Simulation summary

In experiments on Fe5Si3 (P63/mcm), the ordered moment is 1.55 μB (Mn5Si3 type, for Fe, other of two inequivalent Fe sites). Fe5Si3 [P63/mcm] was studied in PBE, where its D(E) averaged from about 0.4 eV below to about 0.4 eV above EF equals 0.858 states/eV per atom, its spin polarization ratio near the Fermi energy equals -43.62 % and its maximum spin magnetic moment on a single atom equals 1.810 Bohr magnetons.

Within PBEsol, intermetallic Fe3CoNi8 [P2/m] is found to have a D(E) averaged from about 0.4 eV below to about 0.4 eV above EF of 0.799 states/eV per atom, a spin polarization ratio near the Fermi energy of -50.09 % and a maximum spin magnetic moment on a single atom of 2.776 Bohr magnetons.

Within PBEsol, the niobium titanium oxide NbTi3O8 [P2/m] (remark: doubtful) is found to have a D(E) averaged from about 0.4 eV below to about 0.4 eV above EF of 0.322 states/eV per atom.

the magnesium copper selenide MgCuSe2 [P4mm] was studied in rev-vdW-DF2, where its D(E) averaged from about 0.4 eV below to about 0.4 eV above EF equals 0.366 states/eV per atom.

the tantalum molybdenum sulfide TaMo3S8 [Imm2] (+4.5% biaxial strain in (010), no Poisson relaxation) was studied in GFN1-xTB (tight binding) (remark: doubtful: it relaxed to a cell whose proportions differ from the given one's by over 8%), where its D(E) averaged from about 0.4 eV below to about 0.4 eV above EF equals 0.394 states/eV per atom, its strain-induced change in total energy equals 40.38 meV/atom and its mean in-plane stress σ∥ (positive = tensile) equals 7.393 GPa.

Ti2Mo2Ge3Si5 [Amm2] was studied in revTPSS, where its D(E) averaged from about 0.4 eV below to about 0.4 eV above EF equals 0.450 states/eV per atom.

the barium tin nitride BaSnN3 [Imma] (lattice fixed to that of BaSnO3) was studied in PBE, where its D(E) averaged from about 0.4 eV below to about 0.4 eV above EF equals 0.999 states/eV per atom.

Within revPBE, SnTeSe [Cm] is found to have a D(E) averaged from about 0.4 eV below to about 0.4 eV above EF of 0.387 states/eV per atom.